Simulation summary

PrCo12B6 (R-3m)
functional: DFT (r2SCAN)
DOS at E_F: 0.54 per eV per atom

CsScPuBr₆ (C2)
functional: r²SCAN+rVV10
effective hole mass parallel to a: 31 m0

C₁₄H₁₃NO₆Zn (P1̄)
functional: r²SCAN+rVV10
per-atom electron population of the occupied C(2p) states: 2.7
carbon 2p band centre (filled states only, valence band top at zero): -4.52 eV
per-atom electron population of the occupied O(2p) states: 4.9
oxygen 2p band centre (filled states only, valence band top at zero): -3.18 eV

Ag₉AlS₆ (P1)
functional: DFT (r2SCAN)
EFG tensor eigenvalue V_zz for Al: 0.84 ×10²¹ V/m²
asymmetry parameter η of the Al EFG tensor: 0.35
magnitude of C_Q(Al): 2.98 MHz
max. NQR freq. (Al): 0.872 MHz

Tl₂Cr₂TeSe₆ (C2/m)
functional: hybrid DFT (HSE06)
computed lowest direct bandgap: 0.91 eV

LaCuGaAl (R3m)
functional: DFT (r2SCAN)
real part of the dielectric constant at a wavelength of 633 nm: 2.6
dielectric loss factor ε″ at 633 nm wavelength: 16

Mg₆Ir₂Cu (P3̄m1)
functional: DFT (r2SCAN)
width of the hyperbolic region: 0.00 eV
average interband ε₂ between 800 and 2500 nm: 41

thiospinel CuNi₂S₄
functional: DFT (r2SCAN)
mean atomic volume: 15.5 Å³/atom

Y5TaN6 (C2/m)
functional: DFT (r2SCAN)
Y 4d contribution to N(E_F) in states per eV per Y atom: 0.26
Ta 5d contribution to N(E_F) in states per eV per Ta atom: 0.50
N 2p contribution to N(E_F) in states per eV per N atom: 0.071

Y₆Pt₁₃Ga₄ (Im3̄m)
functional: DFT (r2SCAN)
minimum platinum–gallium bond distance d_min: 2.56 Å
minimum yttrium–platinum bond distance d_min: 2.86 Å

ZrTiTe₃ (Cmc2₁)
functional: r²SCAN+rVV10
site-resolved magnetic moment (Zr): 0.27 μ_B
site-resolved magnetic moment (Ti): 1.18 μ_B

HgPtBr₅ (C2/c)
functional: r²SCAN+rVV10
mean atomic volume: 28.2 Å³/atom